First-principles data

Zn$_{i}$ in polar orthorhombic ZrO$_2$ (under the most favourable growth conditions for the dopant, Δμ_Zn = 0 eV relative to the elemental phase) was studied in r²SCAN with HSE06 band edges (remark: a lower state may be missing; not checked against measurements), where its defect formation energy of the +2 charge state for E$_F$ at the valence band edge equals -2.96 eV, its defect formation energy of the +1 charge state for E$_F$ at the valence band edge equals 1.39 eV, its defect formation energy of the 0 charge state for E$_F$ at the valence band edge equals 5.27 eV and its formation energy with the Fermi level at midgap equals 2.53 eV. Sn$_{Ga}$ in GaAs (best-case growth conditions for incorporation, μ_Sn = -0.14 eV and μ_Ga = -0.9 eV with the elemental standard states as zero) was studied in r²SCAN with HSE06 band edges (remark: not checked against measurements), where its defect formation energy of the +1 charge state for E$_F$ at the valence band edge equals -0.40 eV, its defect formation energy of the -1 charge state for E$_F$ at the valence band edge equals 3.09 eV and its formation energy with the Fermi level at midgap equals 0.27 eV. Within r²SCAN with HSE06 band edges + a polaron self-interaction correction, Mg$_{Al}$ in alpha-AlF$_3$ (space group #167) (best-case growth conditions for incorporation, μ_Mg = -9.34 eV and μ_Al = -12.23 eV with the elemental standard states as zero) (remark: not checked against measurements) is found to have a defect formation energy of the 0 charge state for E$_F$ at the valence band edge of 1.10 eV. Within r²SCAN with HSE06 band edges, Er on C's site in 3C-SiC (space group F-43m) (with chemical potentials relative to the elements of 0 eV for Er and 0 eV for C) (remark: a lower state may be missing; not converged with the cell's size; the guest's 4f shell is frozen; not checked against measurements) is found to have a defect formation energy of the +1 charge state for E$_F$ at the valence band edge of 8.33 eV and a defect formation energy of the 0 charge state for E$_F$ at the valence band edge of 10.22 eV.